Computed values

Crystal, Symmetry, System, Method, Mean transverse strain [%]
L11 CuPt, R-3m, under uniaxial strain of +2% in the [0001] direction, GGA-PBE, -0.480
trigonal Al5BN5P, P3m1, under uniaxial strain of +1.6% in the [0001] direction, LDA, -0.276
hexagonal Cr3Fe3Sn2, P-6m2, under uniaxial strain of -1% in the [0001] direction, GGA-PBE, 0.291
tetragonal sodium lanthanum titanate, P4/mmm, under uniaxial strain of -1.2% in the [010] direction, GGA-PBEsol, 0.334